Simulation summary

| Compound | Method | Remark | Result |
|---|---|---|---|
| P63/mmc MoS2(0001) on P41212 SiO2(101) | r2SCAN+rVV10 with HSE06 band edges | - | valence-band offset (film minus the substrate) 3.66 eV; conduction-band offset (film minus the substrate) -2.45 eV |
| a-HfSiO4 with a Zr3Ru overlayer | DFT-r2SCAN | a learned potential made the glass; this method failed a lab check: effective work function on HfO₂ | EWF 3.907 eV |